Compound & Space group & Functional & Mean atomic volume [Å³/atom] \\
\hline
PdB3 & P-1 & r²SCAN & 9.4 \\